{"formula": "Ta2Al3C4", "sg": "P63/mmc", "case": "+2% biaxial strain in the (11-20) plane", "xc": "MACE-MPA-0 (machine-learned potential)", "mean atomic volume [Å³ per atom]": 12}
{"formula": "Mg6GaSb", "sg": "P-6m2, no. 187", "xc": "PBE", "mean atomic volume [Å³ per atom]": 22}
{"formula": "MgCdW2O8", "sg": "P2, no. 3", "case": "+3.6% uniaxial deformation along [001]", "xc": "PBE", "mean atomic volume [Å³ per atom]": 12}
{"formula": "TiWO5", "sg": "Pm, no. 6", "case": "at 2.5 GPa", "xc": "PBE", "mean atomic volume [Å³ per atom]": 12}